First-principles data

We ran DFT-r2SCAN on orthorhombic Ca2MgCu2 intermetallic in Immm, No. 71 and found that its electric field gradient (EFG) Vzz at calcium nuclei is 0.79 ×10²¹ V/m², its asymmetry parameter η of the Ca EFG tensor is 0.02, its magnitude of e²qQ/h at the Ca site is 0.782 MHz, its highest Ca NQR frequency is 0.168 MHz, its electric field gradient (EFG) Vzz at magnesium nuclei is 1.65 ×10²¹ V/m² and its asymmetry parameter η of the Mg EFG tensor is 0.34. When monoclinic Y4PdAl intermetallic in C2/c, No. 15 is calculated with DFT-r2SCAN, the electric field gradient (EFG) Vzz at palladium nuclei is 12.5 ×10²¹ V/m², the asymmetry parameter η of the Pd EFG tensor is 0.54, the magnitude of e²qQ/h at the Pd site is 200 MHz, the highest Pd NQR frequency is 57.2 MHz, the electric field gradient (EFG) Vzz at aluminum nuclei is 2.53 ×10²¹ V/m² and the asymmetry parameter η of the Al EFG tensor is 0.29. When monoclinic sodium lithium gallium iodide NaLiGaI3 in P21/m, No. 11 is calculated with r2SCAN+rVV10, the electric field gradient (EFG) Vzz at sodium nuclei is 0.68 ×10²¹ V/m², the asymmetry parameter η of the Na EFG tensor is 0.01, the magnitude of e²qQ/h at the Na site is 1.72 MHz, the highest Na NQR frequency is 0.859 MHz, the electric field gradient (EFG) Vzz at lithium nuclei is 0.027 ×10²¹ V/m² and the asymmetry parameter η of the Li EFG tensor is 0.08. When Ta7Mo in R-3m is calculated with DFT-r2SCAN, the electric field gradient (EFG) Vzz at molybdenum nuclei is 0.27 ×10²¹ V/m², the asymmetry parameter η of the Mo EFG tensor is 0.00, the magnitude of e²qQ/h at the Mo site is 0.145 MHz and the highest Mo NQR frequency is 0.044 MHz. We ran r2SCAN+U on trigonal NiZrTeO6 in P-31c, No. 163 and found that its electric field gradient (EFG) Vzz at nickel nuclei is -0.30 ×10²¹ V/m², its asymmetry parameter η of the Ni EFG tensor is 0.00, its magnitude of e²qQ/h at the Ni site is 1.19 MHz, its highest Ni NQR frequency is 0.595 MHz, its electric field gradient (EFG) Vzz at zirconium nuclei is 10.9 ×10²¹ V/m² and its asymmetry parameter η of the Zr EFG tensor is 0.00. We ran DFT-r2SCAN on Ti3Mn2Cu in P4/mmm and found that its electric field gradient (EFG) Vzz at manganese nuclei is -0.14 ×10²¹ V/m², its asymmetry parameter η of the Mn EFG tensor is 0.00, its magnitude of e²qQ/h at the Mn site is 1.09 MHz, its highest Mn NQR frequency is 0.326 MHz, its electric field gradient (EFG) Vzz at copper nuclei is -0.92 ×10²¹ V/m² and its asymmetry parameter η of the Cu EFG tensor is 0.00. When orthorhombic Cs2CaIBr3 in Immm, No. 71 is calculated with r2SCAN+rVV10, the electric field gradient (EFG) Vzz at cesium nuclei is -3.42 ×10²¹ V/m², the asymmetry parameter η of the Cs EFG tensor is 0.21, the magnitude of e²qQ/h at the Cs site is 0.284 MHz, the highest Cs NQR frequency is 0.061 MHz, the electric field gradient (EFG) Vzz at calcium nuclei is 1.01 ×10²¹ V/m² and the asymmetry parameter η of the Ca EFG tensor is 0.69. When orthorhombic tantalum ruthenium phosphide TaRu2P in Pnma, No. 62 is calculated with DFT-r2SCAN, the electric field gradient (EFG) Vzz at tantalum nuclei is -12.8 ×10²¹ V/m², the asymmetry parameter η of the Ta EFG tensor is 0.09, the magnitude of e²qQ/h at the Ta site is 985 MHz, the highest Ta NQR frequency is 211 MHz, the electric field gradient (EFG) Vzz at phosphorus nuclei is 2.84 ×10²¹ V/m² and the asymmetry parameter η of the P EFG tensor is 0.83.